Simulation summary

HSE06 predicts that a Si dangling bond (backed by three Si, a centre of the Pb family) near the interface of SiO2 on Si(110) (0.7 Å into the Si from interface 2, total charge 0, reaction: Si• + H2O → Si-OH + H) (remark: one path at one site in one model; the bonds that change differ from those named; the released atom ends up bonded, not free; not checked against measurements) has an energy at the top of the minimum-energy path relative to the unreacted neutral dangling bond and isolated H2O of 1.33 eV.
B2GP-PLYP-D3(BJ)//ωB97X-D3(BJ) predicts that the gas-phase dissociative ionization e⁻ + Ge(OH)(acac) → Ge(acac) + OH⁺ + 2 e⁻ (acac: acetylacetonato) (remark: not checked against measurements) has a thermodynamic energy threshold E_thr at 0 K of 17.39 eV.
PBEsol ΔSCF on r2SCAN geometries gives a Si self-interstitial in 4H-SiC (space group P63mc) (4H polytype, charge +4, atom: Si with 4 C at 1.82 to 1.83 Å and 6 Si at 2.39 to 2.40 Å, part of the defect) (remark: such values missed their lab check; the frozen core may make Si's shifts 10 to 20% too large) a Si 2p core-level shift with respect to the site-averaged pristine bulk value of 3.34 eV.
r2SCAN+rVV10 gives a freestanding (001)-oriented rutile GeO2 (P42/mnm) film 9 cation layers thick (uncovered surfaces) (remark: not checked against measurements) a surface excess stress parallel to the cell edge of length 4.40 Å (positive values indicate tension) of 4.78 N/m, a transverse surface stress (90° to the 4.40 Å cell axis, tensile > 0) of 4.78 N/m and an absolute shear surface stress along the 4.40 Å lattice vector of 6.98 N/m.
PBEsol (partly with r2SCAN force constants) + T-matrix and Boltzmann transport gives interstitial Ni in B1 MgO (defect conc. 1E20/cm³, charge 0) (remark: the same calculation in r2SCAN missed its lab check; rough, as an atom is too loosely held to be harmonic) a mean phonon-defect scattering rate τ⁻¹ at 2 THz from the force-constant perturbation VK alone of 510 ns⁻¹, a mean phonon-defect scattering rate τ⁻¹ at 3 THz from the force-constant perturbation VK alone of 220 ns⁻¹, a mean phonon-defect scattering rate τ⁻¹ at 4 THz from the force-constant perturbation VK alone of 200 ns⁻¹, a mean phonon-defect scattering rate τ⁻¹ at 6 THz from the force-constant perturbation VK alone of 190 ns⁻¹, a mean phonon-defect scattering rate τ⁻¹ at 8 THz from the force-constant perturbation VK alone of 200 ns⁻¹ and a mean phonon-defect scattering rate τ⁻¹ at 12 THz from the force-constant perturbation VK alone of 270 ns⁻¹.
r2SCAN predicts that Pd on Ga's site in alpha-Ga2O3 (space group R-3c) (remark: this charge state isn't settled) has a distance between Pd and its nearest neighbor O in the +2 charge state of 1.98 Å and a Pd dopant offset from the lattice site at q = +2 of 0.15 Å.
harmonic transition-state theory on rev-vdW-DF2 predicts that the reaction CH3CCHCCH* + O* → CH2CCHCCH* + OH* on Mo(321) (remark: this method missed its lab check on barriers) has a common logarithm of the rate constant of the forward reaction in s⁻¹ per site, at 200 °C and unit coverages of -3.5, a common logarithm of the rate constant of the forward reaction in s⁻¹ per site, at 300 °C and unit coverages of -0.7, a common logarithm of the rate constant of the forward reaction in s⁻¹ per site, at 400 °C and unit coverages of 1.2 and a log₁₀(k_−1/s⁻¹), reverse step, per site with θ = 1 for each reacting adsorbate, T = 300 °C of 4.1.
transition-state theory on r2SCAN+rVV10 gives the reaction O-H* + MoO2Cl2 → O-MoO2Cl* + HCl at a full inhibitor layer of trichloro(propyl)silane (bound by Si(nPr)Cl3 + H* → SiC3H7Cl2* + HCl; 2.7 per nm²) on amorphous Al2O3 with 7.2×10¹⁴ OH/cm² (1.11 nm² surface unit cell, gas-phase pressure of 10 Pa) (remark: not checked against measurements; from a constrained structure, not a true saddle; one patch of a glass that a learned potential made; the slab has a lower form; with estimated vibrations) an activation energy for reaction out of the adsorbed state from the Arrhenius equation at 400 °C of 0.92 eV, a log10 of the pre-exponential factor for the reaction from the adsorbed state in s⁻¹ at 400 °C of 11.4, a log10[k(400 °C)/s⁻¹] for the adsorbed precursor state reacting of 4.6 and a log10 of the reaction probability at 400 °C of -7.5.